{"formula": "hexagonal In2GaAlO6", "sg": "P-6m2", "case": "+2.25% [0001] uniaxial strain", "xc": "SevenNet-0+D3(BJ) (machine-learned potential)", "cell volume per atom [A^3/atom]": 12}
{"formula": "hexagonal HfMoN2", "sg": "P-6m2", "xc": "PET-OMat-S (machine-learned potential)", "cell volume per atom [A^3/atom]": 13}
{"formula": "rhombohedral Ge3SiO8", "sg": "R-3", "case": "(0001) biaxial strain, ε = +2.4%", "xc": "PBEsol", "strain perpendicular to the (0001) plane [%]": -1.339}
{"formula": "GeSi3O8", "sg": "C2", "xc": "PBE", "cell volume per atom [A^3/atom]": 15}
{"formula": "hexagonal CaGa2P2", "sg": "P6_3/mmc", "case": "under an applied pressure of 2 GPa", "xc": "PET-OMAD-S (machine-learned potential)", "cell volume per atom [A^3/atom]": 20}
{"formula": "NbHfSiGe", "sg": "Pmmm", "xc": "PBEsol", "electronic density of states near the Fermi level (within about 0.2 eV) [states/eV per atom]": 0.567, "Fermi-surface average of v_F [10⁵ m/s]": 5.271}
{"formula": "beta-LiAl", "case": "under an applied pressure of 4 GPa", "experiment": "LiAl (Fd-3m) at ambient pressure: melting point 718 °C", "xc": "r²SCAN", "electronic density of states near the Fermi level (within about 0.2 eV) [states/eV per atom]": 0.120, "m.p. [K]": 1211}
{"formula": "cubic Mo3Ni3B", "sg": "Fd-3m", "xc": "PBE", "formation enthalpy [eV/atom]": -0.1}
{"formula": "rhombohedral In3Ga3AlSb7", "sg": "R3m", "case": "-3% [0001] uniaxial strain", "xc": "LAK", "cell volume per atom [A^3/atom]": 33}
{"formula": "tetragonal MgLa2GeO6", "sg": "P4/mmm", "xc": "MACE-MPA-0 (machine-learned potential)", "Voigt–Reuss–Hill shear modulus [GPa]": 94.70, "VRH-averaged elastic modulus E [GPa]": 238.9, "elastic stiffness c11 [GPa]": 298.1, "elastic stiffness c12 [GPa]": 90.29, "elastic stiffness c13 [GPa]": 103.4, "elastic stiffness c33 [GPa]": 314.0}
{"formula": "Sr2GaTaO6", "sg": "I4/m", "case": "-2% uniaxial strain along [001]", "xc": "PBEsol", "calculated electronic band gap [eV]": 4.1}
{"formula": "orthorhombic TiTaWMo", "sg": "Cmm2", "case": "(010) biaxial strain, ε = -1.6%", "xc": "LDA", "longest Ta bond length in the first coordination shell [Å]": 2.780, "strain perpendicular to the (010) plane [%]": 1.889}